Computed values

Calculations on La2NiPt3Zn4 in P-4m2 with r2SCAN yield a unscreened plasma energy of free electrons of 4.28 eV, a least unscreened plasma energy over polarisations of 3.86 eV, a lowest plasmon of 11.85 eV, a plasmonic quality −ε1/ε2 at 633 nm of 0.45, a sunlight absorbed by an opaque piece of 38 % and a daylight through a 10 nm film of 33 %.
With r2SCAN, we obtain for Al3Rh2La in P6/mmm, #191 a unscreened plasma energy of free electrons of 4.42 eV, a least unscreened plasma energy over polarisations of 3.45 eV, a lowest plasmon of 15.06 eV, a plasmonic quality −ε1/ε2 at 633 nm of 0.17, a sunlight absorbed by an opaque piece of 41 % and a daylight through a 10 nm film of 37 %.
With r2SCAN, we obtain for Ag2Pt in P-3m1, #164 a unscreened plasma energy of free electrons of 7.13 eV, a least unscreened plasma energy over polarisations of 5.81 eV, a plasmonic quality −ε1/ε2 at 633 nm of 0.78, a sunlight absorbed by an opaque piece of 28 %, a daylight through a 10 nm film of 33 % and a mean interband ε2 from 800 to 2500 nm of 29.
With r2SCAN, we obtain for ZnPd6Sr2B in R-3m, #166 a unscreened plasma energy of free electrons of 3.54 eV, a least unscreened plasma energy over polarisations of 3.42 eV, a plasmonic quality −ε1/ε2 at 633 nm of 0.03, a sunlight absorbed by an opaque piece of 45 %, a daylight through a 10 nm film of 25 % and a width of hyperbolic range of 0.00 eV.